According to HSE, Cr on Si's site in zinc-blende SiGe in F-43m (an ordered alloy, charge 0, spin 1, about Td symmetry, nucleus: Si with 4 Ge at 2.40 Å, 7.86 Å from the atom with the most spin, mean of 12 alike) (remark: may be spin-contaminated; the isotropic part lacks core polarization) has a smallest-magnitude principal value of the ²⁹Si hyperfine tensor of 1.51 MHz, an intermediate-magnitude principal value of the ²⁹Si hyperfine tensor of 1.54 MHz and a largest-magnitude principal component of A(²⁹Si) of 3.59 MHz.
At the DD-PBE0 on HSE06 geometries level, a Ti–B defect pair (Ti(Mg)–B(Mg)) in B1 magnesium oxide (charge +1, spin 1, about C1 symmetry, nucleus: Ti with 6 O at 2.08 to 2.25 Å, part of the defect and with the most spin) (remark: transition-metal guests' couplings missed their lab check; the orbital term is left out, and may be large) shows a ⁴⁷Ti anisotropic hyperfine coupling b (A∥ = a + 2b) of -7.63 MHz.
According to HSE06 on r2SCAN geometries, an O atom (bonded to 1 In and 2 Zn; 1.86 Å from the defect) at an O vacancy holding two H (charge +2; as one H on metal and a hydroxyl; the missing O was bonded to 4 Zn; nearest metals Zn at 1.9 Å, Zn at 1.9 Å, Zn at 2.1 Å, Zn at 3.2 Å and Zn at 3.4 Å) in amorphous In-Zn-O with In:Zn = 1:3 (remark: such values missed their lab check; a learned potential made the glass) has an oxygen-17 quadrupolar coupling C_Q of 4.46 MHz.
At the LAK on r2SCAN geometries level, an O atom (bonded to 3 In and 1 Ga at 1.98 to 2.32 Å) in In-Ga-Zn oxide (amorphous, 3:2:1 metal atomic ratio) (melt-quench model no. 7, without defects) (remark: such values missed their lab check; a learned potential made the glass; the sign means little, as η is near 1) shows an oxygen-17 quadrupolar coupling C_Q of -2.35 MHz.
At the GGA-PBEsol level, Cu diffusion along the coincidence interface of Ru(0001) with N-terminated TiN(111) (matched at 16:13 surface cells, rotated by 13.9°, TiN strained by 0.3% and 0.3%) (remark: the same calculation in r2SCAN missed its lab check; an idealized interface; not relaxed in its magnetic state) shows a segregation energy relative to the most stable site in bulk Ru (negative = favourable) of -0.72 eV.
According to DFT-LDA, indium- and gadolinium-codoped wurtzite AlN, with 16.7% and 16.7% of cation sites occupied, respectively (zero external stress, single Al32In8Gd8N48 SQS cell, lowest-lying free (unconstrained) switching path found, 48-f.u. cell) (remark: not checked against measurements) has an activation barrier for ferroelectric switching of 69.3 meV per formula unit.
At the LAK on r2SCAN geometries level, an In atom (bonded to 6 O at 2.08 to 2.40 Å) in In-Ga-Zn oxide (amorphous, 2:3:1 metal atomic ratio) (melt-quench model no. 7, without defects) (remark: such values missed their lab check, which had only other elements; a learned potential made the glass) shows a C_Q(¹¹⁵In) of 188 MHz.
At the rev-vdW-DF2 level, RhF5 adsorbed on Si-terminated MnP-type RhSi(011) (axes b < a < c) precovered with 7.6 F per nm² (1.58 nm² surface supercell) (remark: the surface itself rearranges; the layer rearranges into a higher form than its reference, and a lower one may exist; an adsorbed state may be short-lived; the search may have missed a lower arrangement of the layer) shows a net charge of the adsorbed species by Bader analysis of -1.91 e, an adsorption-induced work function change of 0.58 eV and a highest adsorbate normal-mode frequency (harmonic approximation) of 571 cm^-1.
According to PBEsol ΔSCF on r2SCAN+rVV10 geometries, an N atom (in NH2; bonded to 2 H, and to 2 Pd of the surface; one of 2 alike) of the adsorbed product of the step N2H4 → NH2* + NH2* (N2H4 dissociates at its N-N bond) on adsorbate-free Pd (111) facet (adsorbed at an areal density of 0.95/nm²) (remark: not checked against measurements; the product may have lower forms) has a N 1s binding energy shift with respect to N bound to 2 H and another N in gaseous N2H4 (adsorbate-free surface's work function added) of -2.68 eV.
At the DD-PBE0 on HSE06 geometries level, Sc on Hf's site next to Y on Hf's site in monoclinic HfO2 in P21/c (charge -1, spin 1/2, about C1 symmetry) (remark: this charge is never the stable one) shows a sum of Hf atomic spin populations of -0.03 electrons, a sum of O atomic spin populations of 1.04 electrons, a sum of Sc atomic spin populations of -0.01 electrons and a sum of Y atomic spin populations of 0.00 electrons.
At the r2SCAN+rVV10 level, one N2 molecule in amorphous La2Si2O7 (at one cell's bottleneck, in a ring of 2 La, 3 Si and 5 O atoms, centred 0.7 Å from the nearest atom of the undisturbed glass, closest contact N to O 2.47 Å) (remark: not checked against measurements; a learned potential made the glass; bonds of the glass change) shows a percolation barrier for permeation through the glass, measured from the free gas of 2.37 eV and a zero-point energy correction to the permeation barrier of 0.06 eV.
At the PBEsol on HSE06 geometries level, Pd replacing Al (Pd(Al)) in corundum (alumina) (charge 0, spin 1/2, about C1 symmetry, nucleus: O with 3 Al at 1.83 to 1.97 Å and 1 Pd at 1.98 Å, 1.98 Å from the atom with the most spin) shows an isotropic part of the ¹⁷O hyperfine tensor of -12.9 MHz, an anisotropic part b of the ¹⁷O hyperfine interaction (A∥ = a_iso + 2b) of -3.80 MHz, a ¹⁷O CQ of -4.77 MHz and a net spin within the atom's Voronoi cell of 0.019 electrons.
At the r2SCAN+rVV10 level, the band of the antisymmetric deformation of CH3 bonded to In (4 modes per cell) at the reacting site after the step O-SiMe3* + InMe3 → O-InMe2* + SiMe4 (earlier: SiMe3(NMe2) binds at O-H and loses NMe2 as HNMe2) on SiO2(101) (α-cristobalite, 4.9 single silanols/nm²) (1.6 nm² supercell) (remark: such values missed their lab check in r2SCAN+rVV10; the product may have lower forms) shows a harmonic frequency ω of the band's lowest-frequency mode of 1440 cm^-1 and an ω_harm (highest mode of the band) of 1452 cm^-1.
At the ωB97M-V//ωB97X-D3(BJ) level, the encounter complex in the gas-phase protolytic reaction of SiH3N(CH3)2 with CH3C(O)OH yielding SiH3OC(CH3)(O) and HN(CH3)2 (singlet state) (remark: not checked against measurements) shows a relative enthalpy ΔH at 298 K (isolated reactants taken as zero) of -37.0 kJ/mol.
At the rev-vdW-DF2 level, the reaction OH* → H* + O* on Ru/Si-terminated CsCl-type RuSi(110) precovered with 10.3 O per nm² (0.97 nm² cell) (remark: this method missed its lab check on clean surfaces' barriers; the surface itself rearranges; the layer rearranges into a lower form than its reference; the layer has a lower arrangement that the search missed; counts from the reactant's rearranged layer; may include a further rebuilding of the surface; the barrier may be too low, as DFT didn't follow the whole path) shows an energy barrier for the surface reaction from the adsorbed initial state of 1.19 eV.
According to LAK on r2SCAN geometries, a Zn atom (bonded to 4 O at 1.93 to 2.03 Å) in amorphous Ga-Zn oxide (Ga:Zn = 1:1) (defect-free, quenched sample 6) (remark: such values missed their lab check; a learned potential made the glass) has a QCC C_Q for Zn-67 of 25.7 MHz.
According to HSE06 on r2SCAN geometries, a Zn atom (bonded to 4 O; 3.11 Å from the defect) at an O vacancy (charge +2; the missing O was bonded to 1 Ga and 2 Zn; nearest metals Zn at 2.3 Å, Zn at 2.6 Å, Ga at 2.9 Å, Zn at 3.1 Å and Zn at 3.1 Å) in amorphous Ga-Zn-O with Ga:Zn = 1:2 (remark: such values missed their lab check; a learned potential made the glass; the sign means little, as η is near 1) has a QCC C_Q for Zn-67 of 17.5 MHz.
According to ωB97M-V/SMD//B3LYP-D4, hydrolysis of the Si–N bond in the silicon nitride cluster model SiF3-N(SiH3)2 by water in aqueous solution (+4 explicit H2O, pure H2O, associative, not the lowest path found) (remark: this method missed its lab check; ωB97M-V's Si-N barriers are far below those from measured etch rates) has an effective activation Gibbs energy at 25 °C (maximum rise above the lowest preceding minimum, reactants included) of 33.5 kJ/mol.
At the LAK on r2SCAN geometries level, an O atom (bonded to 2 In and 1 Ga; 3.47 Å from the defect) at interstitial H (charge +1; as a hydroxyl; nearest metals In at 2.3 Å, In at 2.6 Å, In at 2.7 Å, In at 2.9 Å and In at 3.3 Å) in In-Ga-Zn oxide (amorphous, 3:1:1 metal atomic ratio) (remark: such values missed their lab check; a learned potential made the glass; includes a lasting rearrangement of the glass) shows an oxygen-17 quadrupolar coupling C_Q of 4.46 MHz.
According to PBEsol ΔSCF on r2SCAN+rVV10 geometries, a C atom (in C6H6N; bonded to H and 2 C, and to Mo of the surface; C-C 1.43 to 1.46 Å, C-surface Mo 2.25 Å; one of 2 alike) of the adsorbed product of the step aniline → NHPh* + H* (aniline dissociates at a bond to H) on adsorbate-free Mo (110) facet (adsorbed at an areal density of 0.89/nm²) (remark: not checked against measurements; the product may have lower forms) has a core-level C 1s binding-energy shift (relative to C bonded to H and 2 C in gaseous aniline, C-C 1.39 to 1.40 Å, after adding the adsorbate-free surface's work function) of -1.16 eV.
According to r²SCAN, fcc Cu Σ11 (332)[1-10] symmetric tilt grain boundary containing W solute (solute coverage of one atom per 1.20 nm²) (remark: not checked against measurements) has a free surface segregation energy E_seg (bulk Cu substitutional reference, as-cleaved solute site, exothermic negative) of 0.55 eV.
At the HSE level, an As dangling bond (backed by two Ga and one As) with added F near the interface of Al2O3 on As-terminated GaAs(001) (in GaAs, 1.2 Å from the lower As-terminated GaAs(001)/Al2O3 interface (no. 2)) (remark: one site in one model; the site was built around H, so may be tight; a lower structure may be missing; the passivant doesn't stay bonded at the defect; the defect moves or rebonds away from this site; its depth differs with its charge; not checked against measurements) shows a F binding energy Eb (free-atom reference, positive if bound, EF at GaAs midgap) of 4.22 eV and an energy released on binding a free F atom with the Fermi level at the bottom of the GaAs conduction band of 4.84 eV.
At the RPBE level, Mg-segregated Ru(0001)/wz-AlN(000-1) coincidence interface, N-terminated (one impurity atom per 0.76 nm², near-coincidence match of 4:3 surface cells, in-plane rotation 30°, misfit accommodated by straining AlN 0.5% and 0.5%) (remark: not checked against measurements; an idealized interface, with no sites tried inside the AlN) shows an E_seg at the most favorable segregation site, relative to a substitutional site in bulk Ru (negative if bound) of -1.65 eV.
At the r2SCAN+rVV10 on rescaled r2SCAN geometries level, S bound to the Ti vacancy in TiAlN2 in I4_1/amd (S coordinated to 2 N, one Al atom shifted from its own site onto the Ti sublattice, vacancy formation energy included, S referenced to S2 gas and removed Ti to elemental Ti) (remark: not checked against measurements) shows an energy of solution ΔE_sol (ZPE not included) of 6.36 eV and a zero-point-corrected dissolution energy (zero-point term from r²SCAN) of 6.41 eV.
According to RPBE on r2SCAN geometries, Fe migration by the interstitial mechanism in W2N in I41/amd (remark: not checked against measurements; the host's order may not be its lowest; a lower, disordered structure isn't counted) has a barrier to long-range 3D migration of 1.47 eV and a solution energy at the highest saddle point, relative to bulk Fe of 5.29 eV.
At the PBE0-D3(BJ)//ωB97X-D3(BJ) level, the protolytic elimination of HCl from MoO2Cl2 + HBr to form MoO2BrCl in the gas phase (remark: the same calculation in ωB97M-V missed its lab check on activation energies) shows an activation enthalpy at 298 K relative to the separated reactants on the singlet surface of 39.2 kJ/mol.
At the PBEsol on HSE06 geometries level, Mo on Ge's site in rutile GeO2 in P42/mnm (charge 0, spin 1, about D2h symmetry) shows a sum of Ge atomic spin populations of 0.10 electrons, a sum of Mo atomic spin populations of 1.46 electrons and a sum of O atomic spin populations of 0.44 electrons.
At the r2SCAN+rVV10 on rev-vdW-DF2 geometries level, an ordered monolayer of the carboxylic acid C13H10O2 (R-COOH → RCOO* + ½ H2, R = biphenyl-4-yl) on Ni(111) (clean surface) (4.81 molecules/nm², 2 per cell) (remark: not checked against measurements) shows a reaction energy per molecule relative to the uncoated surface and gas-phase molecules (negative = favorable) of -1.90 eV and a bare-surface work function Φ0 of 5.04 eV.
According to ωB97M-V/SMD//B3LYP-D4, Hf–O rupture in Hf(OH)3–OZr(OH)3 by O–O-retaining H2O2 in aqueous medium (cluster model, doped or mixed HfO2) (with 3 extra explicit water molecules and 1 M etchant, route where the new group first attaches to the metal) (remark: this method missed its lab check; includes the metal's uptake of water; the metal may hold too few waters; forms with a further bridge, which can be much lower, were left out) has an electronic energy of the fourth transition state relative to the separated reactants (Hf-O breaks and H transfer) of -125.8 kJ/mol.
At the r²SCAN level, wurtzite BeO with Zn on 4.17% of the cation sites (stress-free, one quasi-random Be46Zn2O48 cell, uniform polarization reversal through the layered hexagonal structure) (remark: the same calculation in r2SCAN+rVV10 missed its lab check; real films switch at far lower fields) shows an ideal coercive field from the steepest point of the switching energy profile, forward of 52.0 MV/cm and a theoretical intrinsic coercivity from the steepest slope of the polarization-reversal path, backward of 51.2 MV/cm.
At the binary-encounter-Bethe (BEB) theory on G0W0 levels//ωB97X-D3(BJ) level, gaseous Rh(O2CH)2 (name: bis(formato)rhodium) (remark: not checked against measurements) shows a peak electron-impact TICS of 16.1 Å² and a position of the maximum in the electron ionisation cross-section of 90 eV.
At the HSE06 on r2SCAN geometries level, an O atom (bonded to 2 In and 1 Zn; 3.94 Å from the defect) at an O vacancy (charge +2; the missing O was bonded to 1 In, 2 Ga and 1 Zn; nearest metals Zn at 2.2 Å, Ga at 2.3 Å, Ga at 2.4 Å, In at 2.5 Å and Zn at 3.4 Å) in In-Ga-Zn oxide (amorphous, 3:1:2 metal atomic ratio) (remark: such values missed their lab check; a learned potential made the glass) shows an oxygen-17 quadrupolar coupling C_Q of 4.31 MHz.